[TASK on r²SCAN+rVV10 geometries] short-circuited W(110)/Hf0.5Zr0.5O2(001)/W(110) capacitor with a polar Pca2_1 film, 8 cation planes thick, ordered alloy, bcc W strained to fit the film, abrupt single-domain model, polarization counted from cubic fluorite, with 1 O added for each outermost cation at its top interface, polarized toward the top interface (remark: not checked against measurements): out-of-plane electric field E_film (negative if opposed to the polarization P) = -0.3 MV/cm
[PBEsol on r²SCAN+rVV10 geometries] a shorted capacitor of polar (Pca21) Hf0.5Zr0.5O2 (111) between Ru(0001) electrodes, 6 cation planes thick, ordered alloy, hcp Ru strained to fit the film, abrupt single-domain model, polarization counted from cubic fluorite, with Nb in place of all the outermost cations and 1/2 O added for each outermost cation at its top interface, polarized toward the top interface (remark: not checked against measurements; the film became distorted at an interface): out-of-plane electric field E_film (negative if opposed to the polarization P) = -0.8 MV/cm